Simulation summary

Formula, Symmetry, Case, Functional, Remark, Result
In-As bond breaking by H3PO4(aq) in InAs modeled as an InCl2(H2O)-AsH2 cluster, -, "3 further explicit waters, etchant at 1 mol/L, a path on which the metal first binds the new group", r2SCAN-D4/SMD//B3LYP-D4, this method missed its lab check; includes the metal's uptake of water; the metal may hold too few waters, "Gibbs free energy of the first intermediate (bond intact, new non-water ligand on the metal) relative to the separated reactants at 25 °C -17.2 kJ/mol; Gibbs free energy of TS2 (2 H transfers) relative to the separated reactants at 25 °C 44.6 kJ/mol"
wurtzite AlN, P63mc, "Li on Al's site next to a vacancy of N, charge +1", DFT-r2SCAN, -, "mean Bader charge on 3 N atoms at 2.4 Å from the defect centre -2.35 e; average Bader charge of 2 Al atoms 2.9 Å from the defect center (lower-valued of 2 types at that distance) 2.32 e; Bader charge on a single Al atom at 2.9 Å from the defect centre, the higher of 2 distinct values there 2.40 e; Bader effective charge of an individual Al atom at a distance of 3.1 Å from the defect center 2.36 e; mean Bader charge on 2 Al atoms at 3.2 Å from the defect centre 2.40 e; mean Bader charge on 2 N atoms at 3.3 Å from the defect centre -2.40 e"
CoSi2 (cobalt disilicide), Fm-3m, "Rh diffusing by the vacancy mechanism, starting from Rh on Si's site and a vacancy of Si, whose lowest pair has Rh moved to Co's site", RPBE on r2SCAN geometries, not checked against measurements; the host rearranges differently round the pair and the lone vacancy, solute–vacancy binding enthalpy at 0 K (positive when the pair is bound) 0.70 eV
the gas-phase oxidative addition CuI + CH3CH2I → Cu(C2H5)I2, -, -, PW6B95-D3(BJ)//ωB97X-D3(BJ), "the same calculation in ωB97M-V missed its lab check on transition metals' reaction enthalpies; a species has a lower, rearranged form; the path may end in a higher isomer of the product; a species is a high-lying triplet, not what would really form", reaction enthalpy ΔHr (298 K) 39.5 kJ/mol